Calculated properties

Calculations on a surface Ir atom (bonded to 9 Ir, and to I of the adsorbate; level with the adsorbate-free surface's top heavy atom; one of 6 alike) beside reacted TiI4 (split into I2Ti (on Ir) and 2 × I (on Ir)) on bare Ir(111) (coverage 0.98 per nm²) with r2SCAN+rVV10 (remark: other products may be lower) yield a minimum Ir–Ir bond length of 2.64 Å, a longest Ir–Ir bond of 2.77 Å and a length of the Ir-I bond to the adsorbed species of 2.73 Å.